DFT results

r2SCAN meta-GGA gives polar orthorhombic (Pca21) Hf0.75Zr0.25O2 with Ba on 3.12% of the cation sites and compensating vacancies on 1.56% of the O sites (stress-free, one quasi-random Hf23Zr8BaO63 cell) (remark: not checked against measurements) a Hill bulk modulus of 201 GPa and a Hill shear modulus of 107 GPa. r2SCAN+rVV10 gives silicon-doped tetragonal-phase ZrO2 (P42/nmc), doping level 12.5% of cation sites (stress-free, one quasi-random Zr28Si4O64 cell) (remark: not checked against measurements; the tetragonal cell is distorted, and is tetragonal only on average) a Hill bulk modulus of 194 GPa and a Hill shear modulus of 51 GPa. DFT-LDA gives lanthanum- and titanium-doped Pca2_1 Hf0.5Zr0.5O2 with the two dopants on 6.25% and 3.12% of the cation sites respectively and 1.56% of the O sites vacant for charge compensation (stress-free, one quasi-random Zr15Hf14La2TiO63 cell) (remark: not checked against measurements) a Hill bulk modulus of 213 GPa and a Hill shear modulus of 100 GPa. r2SCAN meta-GGA gives polar o-Hf0.5Zr0.5O2 with 18.8% of the cations replaced by Nd and 4.69% of the O sites left vacant as compensation (stress-free, one quasi-random Hf13Zr13Nd6O61 cell) (remark: not checked against measurements; the polar phase is strongly distorted) a Hill bulk modulus of 190 GPa and a Hill shear modulus of 84 GPa. r2SCAN+rVV10 predicts that polar o-ZrO2 with 6.25% of the cations replaced by Tb and 1.56% of the O sites left vacant as compensation (stress-free, one quasi-random Zr30Tb2O63 cell) (remark: not checked against measurements) has a Hill bulk modulus of 212 GPa and a Hill shear modulus of 98 GPa. r2SCAN+rVV10 predicts that t-Hf0.5Zr0.5O2:La (P42/nmc) with 18.8% La on the cation sublattice and 4.69% charge-compensating V_O on the O sublattice (stress-free, one quasi-random Hf13Zr13La6O61 cell) (remark: not checked against measurements; the tetragonal cell is distorted, and is tetragonal only on average; nearer to cubic than to tetragonal) has a Hill bulk modulus of 194 GPa and a Hill shear modulus of 75 GPa. r2SCAN+rVV10 gives o-HfO2 (Pca21) with 12.5 cation % Y filled layer by layer into adjacent cation planes stacked along [001] and compensating vacancies at 3.12% of the O positions (stress-free, Hf28Y4O62 cell) (remark: not checked against measurements; a more distorted form of the stress-free polar phase is lower) a Hill bulk modulus of 217 GPa and a Hill shear modulus of 104 GPa. r2SCAN+rVV10 predicts that ytterbium-doped Hf0.5Zr0.5O2, monoclinic P21/c polymorph, 12.5% cation-site substitution, 3.12% of O sites vacant as compensation (stress-free, one quasi-random Hf14Zr14Yb4O62 cell) (remark: not checked against measurements) has a Hill bulk modulus of 195 GPa and a Hill shear modulus of 89 GPa. r2SCAN+rVV10 predicts that monoclinic (P21/c) ZrO2 with Al on 6.25% and Y on 6.25% of cation sites and compensating vacancies on 3.12% of O sites (stress-free, one quasi-random Zr28Al2Y2O62 cell) (remark: not checked against measurements) has a Hill bulk modulus of 166 GPa and a Hill shear modulus of 82 GPa. r2SCAN meta-GGA gives polar o-Hf0.75Zr0.25O2 with 6.25% of the cations replaced by Sc and 1.56% of the O sites left vacant as compensation (stress-free, one quasi-random Hf23Zr7Sc2O63 cell) (remark: not checked against measurements) a Hill bulk modulus of 215 GPa and a Hill shear modulus of 109 GPa. r2SCAN meta-GGA gives polar o-HfO2 with 3.12% of the cations replaced by Ca and 1.56% of the O sites left vacant as compensation (stress-free, one quasi-random Hf31CaO63 cell) (remark: not checked against measurements) a Hill bulk modulus of 215 GPa and a Hill shear modulus of 110 GPa. DFT-LDA gives polar orthorhombic (Pca21) HfO2 with Sn on 12.5% of the cation sites (stress-free, one quasi-random Hf28Sn4O64 cell) (remark: not checked against measurements) a Hill bulk modulus of 220 GPa and a Hill shear modulus of 115 GPa. r2SCAN+rVV10 gives monoclinic (P21/c) ZrO2 with Ag on 6.25% of the cation sites and compensating vacancies on 4.69% of the O sites (stress-free, one quasi-random Zr30Ag2O61 cell) (remark: not checked against measurements) a Hill bulk modulus of 179 GPa and a Hill shear modulus of 81 GPa. DFT-LDA predicts that polar o-HfO2 co-doped with cation-site Y (6.25%) and anion-site F (3.12%) (stress-free, one quasi-random Hf30Y2O62F2 cell) (remark: not checked against measurements) has a Hill bulk modulus of 232 GPa and a Hill shear modulus of 115 GPa. r2SCAN meta-GGA predicts that ZrO2 (Pca2₁) doped with Ti at 12.5% of the cation sublattice (stress-free, one quasi-random Zr28Ti4O64 cell) (remark: not checked against measurements; uncertain, as one strain is very soft) has a Hill bulk modulus of 140 GPa and a Hill shear modulus of 89 GPa. DFT-LDA predicts that polar orthorhombic (Pca21) ZrO2 with Ga on 6.25% of the cation sites and Ta on 6.25% of the cation sites (stress-free, one quasi-random Zr28Ga2Ta2O64 cell) (remark: not checked against measurements) has a Hill bulk modulus of 211 GPa and a Hill shear modulus of 102 GPa.